{"formula": "SrCa2YPd", "sg": "P4/mmm", "xc": "r2SCAN", "unit-cell parameter a [Å]": 5.780, "c [Å]": 5.490}
{"formula": "RbAuZnS2 (rubidium gold zinc sulfide)", "sg": "No. 67", "xc": "r2SCAN", "unit-cell parameter a [Å]": 6.074, "lattice parameter b [Å]": 13.11, "c [Å]": 6.339}